Simulation summary

Task: estimate the r²SCAN result for Rb₂WO₂F₄ (space group P2₁/m).
Answer: bulk modulus B_0 29 GPa